Computed values

Task: estimate the r²SCAN on HSE06 geometries result for Co on the Zr site (Co_Zr) in monoclinic zirconium dioxide (space group P21/c) (charge -2, spin 3/2, about C1 symmetry, nucleus: Zr with 7 O at 1.97 to 2.34 Å, 3.85 Å from the atom with the most spin) (remark: hardly checked against measurements for such a metal; the isotropic part lacks core polarization; in a test radical the isotropic part was over 25% off the all-electron value).
Answer: ⁹¹Zr anisotropic hyperfine coupling constant b (A∥ = a + 2b) -0.29 MHz